DFT-r2SCAN predicts that $\mathrm{Mg_{Hf}}$-$\mathrm{H_{i}}$ in m-hafnia (M$_{tot}$ = 1 μ_B at q = 0, M$_{tot}$ = 0 μ_B at q = -1) (remark: one charge is never the lowest (negative U); such energies were too low in their lab check) has a vertical emission energy if radiative (electron capture at charge 0) of 3.24 eV.